DFT results

Task: estimate the rev-vdW-DF2 result for HCOOH* → HCOO* + H* on acac-precovered Rh(211) (1.7 acac/nm²) (1.78 nm² cell, acac: acetylacetonate) (remark: this method missed its lab check on clean surfaces' barriers; the clean surface's cell may differ in width).
Answer: ΔΔE_TS (covered − clean, each vs. gas phase) -0.03 eV